Calculated properties

Q: What does DFT (r2SCAN) give for K2SnTe5 in I4/mcm?
A: The energy of formation is -0.65 eV/atom.

Q: What does DFT (r2SCAN) give for Ba3WN4 in I-43m?
A: The net moment is 0.00 μB/atom.